Calculated properties

formula; symmetry; system; functional; result
molybdenum diphosphide; Cmc2₁, no. 36; applied [100]–[010] shear of +3%; GGA-PBEsol; "mean density of states in a window of roughly ±0.2 eV centred on EF 0.166 states/eV per atom; energy relative to the unstrained structure 5.188 meV per atom; shearing stress 3.845 GPa"
Nb₄BCP₂; P3̄m1, no. 164; -; GGA-PBEsol; mean density of states in a window of roughly ±0.2 eV centred on EF 0.264 states/eV per atom